Calculated properties

With LAK on r2SCAN geometries, we obtain for an O atom (bonded to 2 In and 1 Ga; 2.89 Å from the defect) at an O vacancy holding one H (charge -1; as H on metal; the missing O was bonded to 2 In and 2 Ga; nearest metals Ga at 1.6 Å, In at 2.1 Å, Ga at 2.2 Å, In at 2.8 Å and Zn at 3.4 Å) in non-crystalline In–Ga–Zn oxide with [In]:[Ga]:[Zn] = 3:2:1 (remark: such values missed their lab check; a learned potential made the glass; it may ionize in a larger cell; metals trap two of the electrons, and in HSE06 such forms are almost never as stable as charge +1) a ¹⁷O quadrupole coupling constant (C_Q) of 4.15 MHz.
With DFT (r2SCAN), we obtain for an O atom (bonded to 2 Ga and 1 Zn; to 3 Ga and 1 Zn without the defect; 2.88 Å from the defect) at an O vacancy holding one H (charge -1; as H on metal; the missing O was bonded to 3 Ga; nearest metals Ga at 1.6 Å, Ga at 2.1 Å, Ga at 2.2 Å, Zn at 3.2 Å and Ga at 3.6 Å) in amorphous Ga-Zn oxide (Ga:Zn = 5:1) (remark: such values missed their lab check; a learned potential made the glass; metals trap two of the electrons) a ¹⁷O quadrupole coupling constant (C_Q) of 5.50 MHz and a η (EFG) of 0.17.
With HSE06 on r2SCAN geometries, we obtain for an O atom (bonded to 3 In and 1 Ga; 2.89 Å from the defect) at an O vacancy holding one H (charge -1; as H on metal; the missing O was bonded to 4 In; nearest metals In at 2.1 Å, In at 2.2 Å, In at 2.3 Å, In at 2.4 Å and Ga at 2.7 Å) in amorphous In-Ga oxide (In:Ga = 2:1) (remark: such values missed their lab check; a learned potential made the glass; it may ionize in a larger cell; metals trap two of the electrons, and in HSE06 such forms are almost never as stable as charge +1) a ¹⁷O quadrupole coupling constant (C_Q) of -2.77 MHz.
With HSE06 on r2SCAN geometries, we obtain for an O atom (neighbours Ga at 1.87 Å (which has 4 O), Ga at 1.93 Å (4 O), Ga at 1.94 Å (5 O); 2.69 Å from the defect) at an O vacancy (charge +2; the missing O was bonded to 1 In, 2 Ga and 1 Zn; nearest metals Zn at 2.2 Å, Ga at 2.3 Å, Ga at 2.3 Å, In at 2.5 Å and Ga at 3.3 Å) in non-crystalline In–Ga–Zn oxide with [In]:[Ga]:[Zn] = 2:3:1 (remark: such values missed their lab check; a learned potential made the glass; includes a lasting rearrangement of the glass) a ¹⁷O quadrupole coupling constant (C_Q) of 5.47 MHz and a η (EFG) of 0.59.
With HSE06 on r2SCAN geometries, we obtain for an O atom (bonded to 3 In and 1 Zn; 3.69 Å from the defect) at an O vacancy (charge +2; the missing O was bonded to 4 In; nearest metals In at 2.4 Å, In at 2.4 Å, In at 2.5 Å, In at 2.6 Å and Zn at 3.7 Å) in amorphous In-Zn-O with In:Zn = 5:1 (remark: such values missed their lab check; a learned potential made the glass) a ¹⁷O quadrupole coupling constant (C_Q) of 3.50 MHz.
Calculations on an O atom (bonded to 3 Ga; 2.70 Å from the defect) at an O vacancy holding one H (charge +1; as H on metal; the missing O was bonded to 3 Ga; nearest metals Ga at 1.9 Å, Ga at 2.0 Å, Ga at 2.4 Å, Ga at 2.8 Å and Ga at 3.6 Å) in amorphous Ga2O3 with HSE06 on r2SCAN geometries (remark: such values missed their lab check; a learned potential made the glass) yield a ¹⁷O quadrupole coupling constant (C_Q) of 6.09 MHz.
With LAK on r2SCAN geometries, we obtain for an O atom (bonded to 2 In, 1 Ga and 1 Zn; 3.85 Å from the defect) at interstitial H (charge +1; as a hydroxyl; nearest metals In at 2.5 Å, In at 2.6 Å, In at 2.6 Å, In at 2.7 Å and Ga at 2.8 Å) in non-crystalline In–Ga–Zn oxide with [In]:[Ga]:[Zn] = 4:1:1 (remark: such values missed their lab check; a learned potential made the glass) a ¹⁷O quadrupole coupling constant (C_Q) of -3.21 MHz.
With HSE06 on r2SCAN geometries, we obtain for an O atom (of a hydroxyl; neighbours In at 2.21 Å (which has 5 O), In at 2.25 Å (6 O), In at 2.45 Å (6 O); H at 0.975 Å; 0.98 Å from the defect) at interstitial H (charge +1; as a hydroxyl; nearest metals In at 2.6 Å, In at 2.6 Å, In at 2.6 Å, In at 2.7 Å and Zn at 2.8 Å) in amorphous In-Zn oxide (In:Zn = 2:1) (remark: such values missed their lab check; a learned potential made the glass; includes a lasting rearrangement of the glass) a ¹⁷O quadrupole coupling constant (C_Q) of -6.29 MHz and a η (EFG) of 0.37.
With DFT (r2SCAN), we obtain for an O atom (bonded to 2 In and 1 Ga; 2.91 Å from the defect) at interstitial H (charge -1; as H on metal; nearest metals Ga at 1.5 Å, Ga at 2.6 Å, Ga at 2.6 Å, In at 2.9 Å and Zn at 3.2 Å) in non-crystalline In–Ga–Zn oxide with [In]:[Ga]:[Zn] = 1:4:1 (remark: such values missed their lab check; a learned potential made the glass; usually not the lowest form at this charge; includes a lasting rearrangement of the glass) a ¹⁷O quadrupole coupling constant (C_Q) of 5.45 MHz and a η (EFG) of 0.47.
With DFT (r2SCAN), we obtain for an O atom (bonded to 4 Zn; 3.74 Å from the defect) at interstitial H (charge +1; as a hydroxyl; nearest metals Zn at 2.3 Å, Zn at 2.4 Å, Zn at 2.5 Å, Zn at 2.6 Å and Zn at 3.1 Å) in amorphous In-Zn-O with In:Zn = 1:5 (remark: such values missed their lab check; a learned potential made the glass) a ¹⁷O quadrupole coupling constant (C_Q) of -3.44 MHz and a η (EFG) of 0.72.
Calculations on an O atom (bonded to 1 In and 3 Zn; 3.45 Å from the defect) at interstitial H (charge -1; as a hydroxyl; nearest metals Zn at 2.4 Å, Zn at 2.4 Å, Zn at 2.4 Å, Zn at 2.4 Å and In at 2.5 Å) in amorphous In-Zn-O with In:Zn = 1:2 with HSE06 on r2SCAN geometries (remark: such values missed their lab check; a learned potential made the glass; it may ionize in a larger cell; metals trap two of the electrons, and in HSE06 such forms are almost never as stable as charge +1) yield a ¹⁷O quadrupole coupling constant (C_Q) of -3.95 MHz.
Calculations on an O atom (bonded to 1 In and 3 Zn; to 1 In and 2 Zn without the defect; 2.58 Å from the defect) at interstitial H (charge -1; as H on metal; nearest metals Zn at 1.6 Å, Zn at 1.7 Å, In at 2.9 Å, In at 2.9 Å and Zn at 3.0 Å) in non-crystalline In–Ga–Zn oxide with [In]:[Ga]:[Zn] = 1:1:4 with DFT (r2SCAN) (remark: such values missed their lab check; a learned potential made the glass; usually not the lowest form at this charge) yield a ¹⁷O quadrupole coupling constant (C_Q) of 2.52 MHz and a η (EFG) of 0.71.
Calculations on an O atom (bonded to 4 In; 3.83 Å from the defect) at an O vacancy (charge 0; the missing O was bonded to 3 In and 1 Ga; nearest metals In at 1.7 Å, Ga at 1.8 Å, In at 2.2 Å, In at 2.6 Å and Ga at 3.0 Å) in amorphous In-Ga-O with In:Ga = 1:1 with DFT (r2SCAN) (remark: such values missed their lab check; a learned potential made the glass) yield a ¹⁷O quadrupole coupling constant (C_Q) of 2.50 MHz and a η (EFG) of 0.51.
With HSE06 on r2SCAN geometries, we obtain for an O atom (bonded to 1 In and 3 Zn; to 1 In and 2 Zn without the defect; 2.52 Å from the defect) at an O vacancy (charge +2; the missing O was bonded to 1 In and 3 Zn; nearest metals Zn at 2.2 Å, Zn at 2.2 Å, Zn at 2.3 Å, In at 2.4 Å and Zn at 3.0 Å) in non-crystalline In–Ga–Zn oxide with [In]:[Ga]:[Zn] = 1:3:6 (remark: such values missed their lab check; a learned potential made the glass; includes a lasting rearrangement of the glass) a ¹⁷O quadrupole coupling constant (C_Q) of 4.95 MHz.
With DFT (r2SCAN), we obtain for an O atom (bonded to 3 In; 3.89 Å from the defect) at an O vacancy (charge 0; the missing O was bonded to 3 In and 1 Ga; nearest metals In at 1.8 Å, In at 2.0 Å, Ga at 2.1 Å, In at 2.7 Å and Ga at 3.7 Å) in amorphous In-Ga-O with In:Ga = 3:1 (remark: such values missed their lab check; a learned potential made the glass; it may ionize in a larger cell) a ¹⁷O quadrupole coupling constant (C_Q) of 4.86 MHz and a η (EFG) of 0.40.
Calculations on an O atom (bonded to 2 Ga and 1 Zn; 2.69 Å from the defect) at an O vacancy (charge 0; the missing O was bonded to 3 Ga; nearest metals Ga at 1.3 Å, Ga at 1.8 Å, Ga at 2.9 Å, Zn at 3.4 Å and Ga at 3.5 Å) in amorphous Ga-Zn-O with Ga:Zn = 2:1 with LAK on r2SCAN geometries (remark: such values missed their lab check; a learned potential made the glass; includes a lasting rearrangement of the glass; the sign means little, as η is near 1) yield a ¹⁷O quadrupole coupling constant (C_Q) of -4.72 MHz.
Calculations on an O atom (bonded to 2 In and 1 Ga; 2.44 Å from the defect) at an O vacancy (charge +2; the missing O was bonded to 1 In and 2 Ga; nearest metals In at 1.9 Å, Ga at 2.0 Å, Ga at 2.6 Å, Ga at 2.7 Å and In at 3.3 Å) in amorphous In-Ga oxide (In:Ga = 1:5) with HSE06 on r2SCAN geometries (remark: such values missed their lab check; a learned potential made the glass; includes a lasting rearrangement of the glass) yield a ¹⁷O quadrupole coupling constant (C_Q) of 4.55 MHz.
With LAK on r2SCAN geometries, we obtain for an O atom (bonded to 1 In and 2 Ga; to 2 In and 2 Ga without the defect; 3.60 Å from the defect) at an O vacancy holding one H (charge +1; as H on metal; the missing O was bonded to 2 In and 2 Zn; nearest metals Zn at 1.7 Å, Zn at 1.8 Å, In at 2.5 Å, In at 2.7 Å and Zn at 3.6 Å) in non-crystalline In–Ga–Zn oxide with [In]:[Ga]:[Zn] = 3:1:1 (remark: such values missed their lab check; a learned potential made the glass) a ¹⁷O quadrupole coupling constant (C_Q) of 4.70 MHz.
With DFT (r2SCAN), we obtain for an O atom (bonded to 4 Zn; 3.85 Å from the defect) at an O vacancy (charge 0; the missing O was bonded to 2 Ga and 2 Zn; nearest metals Ga at 1.5 Å, Zn at 1.5 Å, Ga at 1.9 Å, Zn at 2.9 Å and Ga at 3.5 Å) in amorphous Ga-Zn-O with Ga:Zn = 1:2 (remark: such values missed their lab check; a learned potential made the glass; the sign means little, as η is near 1) a ¹⁷O quadrupole coupling constant (C_Q) of 1.30 MHz and a η (EFG) of 0.92.
With HSE06 on r2SCAN geometries, we obtain for an O atom (bonded to 1 In, 1 Ga and 1 Zn; 2.84 Å from the defect) at an O vacancy with one H 4.2 Å away (charge -1; as H on metal; the missing O was bonded to 2 In, 1 Ga and 1 Zn; the metals nearest to the vacant site are In at 1.6 Å, In at 2.0 Å, Zn at 2.2 Å, Ga at 3.3 Å and Ga at 3.4 Å) in amorphous InGaZnO4 (remark: such values missed their lab check; a learned potential made the glass; metals trap two of the electrons, and in HSE06 such forms are almost never as stable as charge +1) a ¹⁷O quadrupole coupling constant (C_Q) of 4.24 MHz.
With LAK on r2SCAN geometries, we obtain for an O atom (bonded to 2 In and 1 Ga at 1.82 to 2.19 Å) in amorphous In-Ga oxide (In:Ga = 1:2) (defect-free, quenched sample 6) (remark: such values missed their lab check; a learned potential made the glass) a ¹⁷O quadrupole coupling constant (C_Q) of 5.14 MHz.
Calculations on an O atom (bonded to 2 Ga and 1 Zn at 1.88 to 2.00 Å) in amorphous Ga-Zn-O with Ga:Zn = 1:1 (sample 7, generated by quenching, no defect introduced) with LAK on r2SCAN geometries (remark: such values missed their lab check; a learned potential made the glass) yield a ¹⁷O quadrupole coupling constant (C_Q) of 3.89 MHz.
Calculations on an O atom (bonded to 2 Ga and 1 Zn; 3.18 Å from the defect) at interstitial H (charge -1; as H on metal; nearest metals Zn at 1.6 Å, Zn at 1.8 Å, Zn at 3.1 Å, Zn at 3.2 Å and Ga at 3.3 Å) in amorphous Ga-Zn-O with Ga:Zn = 1:5 with LAK on r2SCAN geometries (remark: such values missed their lab check; a learned potential made the glass; usually not the lowest form at this charge; the sign means little, as η is near 1) yield a ¹⁷O quadrupole coupling constant (C_Q) of -4.28 MHz.
Calculations on an O atom (bonded to 1 In and 3 Zn; 3.54 Å from the defect) at an O vacancy holding two H (charge 0; as two H on metals; the missing O was bonded to 1 In and 3 Zn; nearest metals In at 2.0 Å, Zn at 2.1 Å, Zn at 2.1 Å, Zn at 2.3 Å and In at 3.3 Å) in amorphous In-Zn-O with In:Zn = 1:3 with HSE06 on r2SCAN geometries (remark: such values missed their lab check; a learned potential made the glass) yield a ¹⁷O quadrupole coupling constant (C_Q) of 2.65 MHz.
With HSE06 on r2SCAN geometries, we obtain for an O atom (bonded to 1 In, 1 Ga and 1 Zn; 3.25 Å from the defect) at two interstitial H from a split H2 (charge 0; as one H on metal and a hydroxyl; the metals nearest to either H are Zn at 1.7 Å, Zn at 1.8 Å, In at 2.7 Å, Zn at 2.7 Å and Zn at 2.7 Å) in non-crystalline In–Ga–Zn oxide with [In]:[Ga]:[Zn] = 5:1:6 (remark: such values missed their lab check; a learned potential made the glass) a ¹⁷O quadrupole coupling constant (C_Q) of 5.17 MHz.
With LAK on r2SCAN geometries, we obtain for an O atom (bonded to 4 In at 2.15 to 2.22 Å) in non-crystalline In–Ga–Zn oxide with [In]:[Ga]:[Zn] = 5:1:3 (sample 5, generated by quenching, no defect introduced) (remark: such values missed their lab check; a learned potential made the glass) a ¹⁷O quadrupole coupling constant (C_Q) of 3.25 MHz.
Calculations on an O atom (bonded to 2 In and 2 Zn at 1.97 to 2.22 Å) in non-crystalline In–Ga–Zn oxide with [In]:[Ga]:[Zn] = 2:1:3 (sample 4, generated by quenching, no defect introduced) with LAK on r2SCAN geometries (remark: such values missed their lab check; a learned potential made the glass) yield a ¹⁷O quadrupole coupling constant (C_Q) of -2.07 MHz.
Calculations on an O atom (bonded to 1 In, 1 Ga and 2 Zn; 2.92 Å from the defect) at interstitial H (charge -1; as a hydroxyl; nearest metals Ga at 2.4 Å, Zn at 2.4 Å, In at 2.7 Å, Ga at 3.0 Å and Ga at 3.0 Å) in non-crystalline In–Ga–Zn oxide with [In]:[Ga]:[Zn] = 1:3:2 with LAK on r2SCAN geometries (remark: such values missed their lab check; a learned potential made the glass; metals trap two of the electrons, and in HSE06 such forms are almost never as stable as charge +1) yield a ¹⁷O quadrupole coupling constant (C_Q) of -2.23 MHz.
With DFT (r2SCAN), we obtain for an O atom (bonded to 2 Ga and 1 Zn; 3.08 Å from the defect) at interstitial H (charge -1; as H on metal; nearest metals Zn at 1.7 Å, Ga at 1.7 Å, Zn at 2.6 Å, Ga at 3.2 Å and In at 3.3 Å) in non-crystalline In–Ga–Zn oxide with [In]:[Ga]:[Zn] = 1:1:2 (remark: such values missed their lab check; a learned potential made the glass; usually not the lowest form at this charge; includes a lasting rearrangement of the glass) a ¹⁷O quadrupole coupling constant (C_Q) of 5.54 MHz and a η (EFG) of 0.60.